DFT results

Compound & Symmetry & System & Method & Magnetic moment [μB per atom] \\
\hline
MnZnSe$_2$ & Cm, #8 & - & DFT-PBEsol & 0.00 \\
Hf$_3$Ti$_2$Ga$_3$ & P6$_3$/mcm, #193 & +1.6% biaxial strain parallel to (0001) & BLYP & 0.00 \\